Computed values

- LaSBr (lanthanum sulfobromide) in R-3m, #166: r2SCAN+rVV10 ρ 4.59 g/cm^3, E_coh 5.33 eV/atom; vs measured: LaSBr (CeSI type, orthorhombic, Pbca): density 4.72 g/cm³ (X-ray density)
- YCuSe2 in P2/m: r2SCAN+rVV10 ρ 5.67 g/cm^3, decomposition energy (negative if stable) 9 meV atom⁻¹, E_coh 4.89 eV/atom; vs measured: YCuSe2 (trigonal, P-3): density 5.57 g/cm³ (X-ray)
- Ge9As in P3m1, #156: PBEsol ρ 5.40 g/cm^3, electronic DOS g(EF) 0.19 per eV per atom
- ThSnP2O8 in P2_1, #4, no spin: r2SCAN ρ 5.73 g/cm^3, E_coh 5.96 eV/atom
- Al6AcLa in P-6m2, #187: r2SCAN ρ 4.67 g/cm^3, decomposition energy (negative if stable) 8 meV atom⁻¹, E_coh 4.07 eV/atom, electronic DOS g(EF) 0.39 per eV per atom
- Be4Al5B11O28 in P1: r2SCAN ρ 3.08 g/cm^3, decomposition energy (negative if stable) 35 meV atom⁻¹, E_coh 6.60 eV/atom
- ZrRuSb in F-43m: r2SCAN ρ 8.29 g/cm^3, decomposition energy (negative if stable) 60 meV atom⁻¹, E_coh 5.51 eV/atom, electronic DOS g(EF) 1.32 per eV per atom
- Y2Ca3O6 in C2/m, #12: r2SCAN ρ 3.98 g/cm^3, decomposition energy (negative if stable) 92 meV atom⁻¹, E_coh 6.29 eV/atom
- Mn2BaO3 in Immm, #71: r2SCAN+U ρ 5.75 g/cm^3, decomposition energy (negative if stable) -16 meV atom⁻¹
- TlGaTe2 (thallium gallium ditelluride) in I4/mcm, #140: r2SCAN+rVV10 ρ 7.18 g/cm^3, E_coh 3.04 eV/atom
- Al2Ba in P6/mmm, #191: PBE ρ 3.37 g/cm^3, E_coh 3.12 eV/atom, electronic DOS g(EF) 0.74 per eV per atom
- YVO4 in I41/amd: r2SCAN+rVV10 ρ 4.28 g/cm^3, decomposition energy (negative if stable) -194 meV atom⁻¹, E_coh 6.78 eV/atom; vs measured: density 4.25 g/cm³ (zircon, calculated from X-ray cell)